Calculated properties

DFT (r2SCAN) run on Ti-alloyed polar Pca2₁ ZrO2 with Ti on 12.5% of cation sites, biaxially strained (-2%) (111) film, one Zr28Ti4O64 special quasi-random supercell, monodomain state, direction 1 the long axis and direction 3 the polar axis, with P measured from fluorite (remark: not checked against measurements) finished: effective piezoelectric coefficient d33,f of a clamped film along the film normal = -5.62 pm/V
DFT-PBEsol run on polar Pca2₁ ZrO2 with cation-site fractions of 6.25% Sr and 6.25% Mo, stress-free, one Zr28Sr2Mo2O64 SQS, monodomain, 1 = long axis, 3 = polarization direction with fluorite as the nonpolar reference (remark: not checked against measurements; functionals disagree widely) finished: d33,f with in-plane substrate clamping, along c = -7.27 pm/V